Ni(001) on Ti-ended Ti2AlN(0001) (211 MAX structure); r2SCAN+rVV10 (remark: this method failed its lab check); W_sep 5.88 J/m2; work of adhesion Wad (at most 2γ_metal) 5.83 J/m2
hexagonal Nb₂AlC(0001)/trigonal CaCd₂Sb₂(0001) stack; r2SCAN+rVV10 with HSE06 band edges (remark: this method failed a lab check: a barrier's change between two metals on one substrate); n-SBH 0.51 eV; p-SBH 0.07 eV
interface between RhGe and GaP(110); r2SCAN with HSE06 band edges (remark: this method failed a lab check: a barrier's change between two contacts on one III–V crystal; this method failed a lab check: a barrier's change between two nitrides or other such compounds on Si or Ge); n-SBH 1.24 eV; p-SBH 1.00 eV
P4/mmm NbIr(101) on Pnma SnSe(100); r2SCAN+rVV10 with HSE06 band edges (remark: this method failed a lab check: a barrier's change between two metals on one substrate); n-SBH 0.14 eV; p-SBH 0.84 eV
tetragonal RuIn₃(001) on rhombohedral BaSiF₆(101̄0); r2SCAN+rVV10 with HSE06 band edges; valence band step from BaSiF₆ to RuIn₃ 6.40 eV; conduction band step from BaSiF₆ to RuIn₃ -3.36 eV
crystalline Cr on amorphous HfO2 with 7 O/nm² between them; DFT-r2SCAN (remark: a learned potential made the glass; this method failed its lab check); effective work function (EWF) 4.574 eV
tetragonal ZnGeAs₂(100) on cubic CuBr(100), coincidence cell 2; r2SCAN+rVV10 with dielectric-dependent hybrid r2SCAN band edges (remark: not checked against measurements); valence band step from CuBr to ZnGeAs₂ 0.59 eV; conduction band step from CuBr to ZnGeAs₂ -1.11 eV
cubic LaMg(111)/cubic HfO₂(111) stack; r2SCAN+rVV10 with HSE06 band edges (remark: this method failed a lab check: a barrier's change between two metals on one substrate); n-SBH 1.08 eV; p-SBH 4.35 eV
I4/mmm TiGa3(112) on Fd-3m Gd2Ti2O7(100); r2SCAN+rVV10; shortest nearest-neighbor distance across the interface 1.84 Å; interface dipole 0.27 eV
cubic LaCd(100)/rhombohedral CuCrO₂(11̄02); r2SCAN+rVV10 (remark: this method failed a lab check: work of separation); W_sep 2.30 J/m2
cubic SrPd₂(111)/tetragonal PbTiO₃(100); r2SCAN+rVV10 (remark: this method failed a lab check: work of separation); W_sep 1.53 J/m2
amorphous Y0.7P0.3O1.8 on monolayer WSe2; dielectric-dependent PBE0 (remark: a learned potential made the glass; this method failed its lab check); calculated insulator band gap 7.060 eV
TiSi₂(010) [Fddd]/cubic PdAs₂(111); r2SCAN+rVV10; W_sep 2.54 J/m2; shortest nearest-neighbor distance across the interface 2.33 Å; Φ(TiSi₂) − Φ(PdAs₂) 0.04 eV
1L SnO/Pt(110); r2SCAN+rVV10 (remark: the sheet didn't stay whole); work of adhesion W_adh for rigid separation 3.010 J/m2; interlayer distance 1.94 Å; work function Φ of the contact 5.494 eV; vacuum level (VL) shift due to the added sheet -0.827 eV
monoclinic ZrS₃(001) on orthorhombic MoO₃(100); r2SCAN+rVV10 with HSE06 band edges; valence band step from MoO₃ to ZrS₃ 2.56 eV; conduction band step from MoO₃ to ZrS₃ 1.32 eV
P6/mmm YGa2(0001) on P63/mmc Zr2InN(0001); r2SCAN+rVV10; W_sep 3.34 J/m2; shortest nearest-neighbor distance across the interface 2.72 Å; Φ(YGa₂) − Φ(Zr₂InN) -0.57 eV
interface between ScSe and GaAs(001); DFT-r2SCAN; interfacial energy γ 0.26 J/m2
hexagonal AuSn(0001)/cubic K₂SiF₆(111); r2SCAN+rVV10; shortest nearest-neighbor distance across the interface 3.08 Å; interface dipole 0.80 eV
In₀.₅₆₂₅Ga₀.₄₃₇₅As₀.₈₁₂₅Sb₀.₁₈₇₅/In₀.₇₅Ga₀.₂₅As, (001) orientation, at the in-plane lattice constant of GaSb; HSE06 with spin–orbit coupling; conduction band step from In₀.₅₆₂₅Ga₀.₄₃₇₅As₀.₈₁₂₅Sb₀.₁₈₇₅ to In₀.₇₅Ga₀.₂₅As -0.093 eV; valence band step from In₀.₇₅Ga₀.₂₅As to In₀.₅₆₂₅Ga₀.₄₃₇₅As₀.₈₁₂₅Sb₀.₁₈₇₅ 0.157 eV; calculated bandgap of In₀.₅₆₂₅Ga₀.₄₃₇₅As₀.₈₁₂₅Sb₀.₁₈₇₅ 0.129 eV; calculated bandgap of In₀.₇₅Ga₀.₂₅As 0.194 eV
hexagonal Hf(101̄1)/cubic Cu₃NbSe₄(110); r2SCAN+rVV10; shortest nearest-neighbor distance across the interface 2.57 Å; interface dipole -1.41 eV
cubic NdPt₂(111)/monoclinic Sc₂Si₂O₇(110); r2SCAN+rVV10; shortest nearest-neighbor distance across the interface 2.25 Å; interface dipole -0.08 eV
orthorhombic ScGe₂(021)/orthorhombic ThSe₂(001); r2SCAN+rVV10; shortest nearest-neighbor distance across the interface 2.54 Å; interface dipole 0.35 eV
crystalline Lu gate on a-Al₂O₃; DFT-r2SCAN (remark: a learned potential made the glass; this method failed its lab check); effective work function (EWF) 3.374 eV
monoclinic HfO₂(111̄)/monoclinic HgCdO₂(100); r2SCAN+rVV10; W_sep 1.48 J/m2; shortest nearest-neighbor distance across the interface 2.12 Å; interface dipole 1.05 eV
interface between Hf and AlN(101̄0); DFT-r2SCAN; interfacial energy γ 0.34 J/m2
rhombohedral PdCoO₂(011̄2)/cubic Mo(110); r2SCAN+rVV10; W_sep 3.69 J/m2; shortest nearest-neighbor distance across the interface 1.99 Å; Φ(PdCoO₂) − Φ(Mo) 0.33 eV
cubic SrO(100)/hexagonal BaAgSb(101̄0); r2SCAN+rVV10; W_sep 0.45 J/m2; shortest nearest-neighbor distance across the interface 2.26 Å; interface dipole -1.23 eV
P6/mmm TaB2(10-12) on P42/mnm MgF2(110); r2SCAN+rVV10 (remark: this method failed a lab check: work of separation); W_sep 1.26 J/m2
cubic ZrO₂(110) on monoclinic BaBiO₃(111); r2SCAN+rVV10 with HSE06 band edges; valence band step from BaBiO₃ to ZrO₂ -1.80 eV; conduction band step from BaBiO₃ to ZrO₂ 2.61 eV
tetragonal InGaP₂(001) [zincblende (100)] on tetragonal ZnSnAs₂(100), coincidence cell 4; r2SCAN+rVV10 with HSE06 band edges (remark: not checked against measurements); valence band step from ZnSnAs₂ to InGaP₂ -0.50 eV; conduction band step from ZnSnAs₂ to InGaP₂ 0.64 eV
hexagonal Cd(0001)/orthorhombic ZrO₂(210); r2SCAN+rVV10; shortest nearest-neighbor distance across the interface 2.32 Å; interface dipole 0.20 eV
cubic BAs(110) on orthorhombic Mg₂SiO₄(010); r2SCAN+rVV10 with HSE06 band edges; valence band step from Mg₂SiO₄ to BAs 3.87 eV; conduction band step from Mg₂SiO₄ to BAs -1.16 eV